Simulation summary

We ran GGA-PBEsol on MgPt3Sn5 [Imm2] and found that its atomic volume is 21.7 Å³ per atom.
We ran GGA-PBEsol on UMg15Hf15VB64 [P6/mmm] and found that its atomic volume is 9.7 Å³ per atom.
When Tl2Fe2O7 [Fd-3m, cubic] is calculated with r²SCAN, the atomic volume is 10.8 Å³ per atom.
We ran r²SCAN on Li3LaAs2 [R-3m, rhombohedral] and found that its atomic volume is 19.8 Å³ per atom.